DFT results

Q: What does DFT-PBEsol give for CoAl2 (P4/mmm)?
A: The DOS within ~0.4 eV of EF is 0.451 states/eV per atom.

Q: What does DFT-PBEsol give for Co5Pd3 (R3m)?
A: The DOS within ~0.4 eV of EF is 1.120 states/eV per atom, the degree of spin polarisation around EF is -62.72 % and the maximum local spin moment is 1.944 μ_B.

Q: What does SOGGA give for the (110) surface of CoPtNi2Al2 (P4mm) (4.0 Å film)?
A: The net spin moment is 0.19 μ_B/atom.

Q: What does PET-OMAD-S (machine-learned potential) give for Li_Pd (site 2 of 5) in HfPd12In3 (P4/mmm) (substituted fraction x = 1/24)?
A: The substitution energy E_sub is -0.46 eV.

Q: What does HSEsol give for a (100) slab of Sr5S4Se (C2/m) (slab thickness = 6.1 Å)?
A: The ionization potential (IP) is 4.03 eV.

Q: What does DFT-HSE06 give for PtNi2 (I4_1/amd)?
A: The net spin moment is 0.75 μ_B/atom.

Task: estimate the r²SCAN+SOC result for Al_In in Ti4InSnC2 (P-6m2) (substituted fraction x = 1/4).
Answer: DOS within ~0.4 eV of EF 0.403 states/eV per atom

Task: estimate the DFT-PBEsol result for Ba2CuZn (P6_3/mmc).
Answer: atomic volume 35.4 Å^3/atom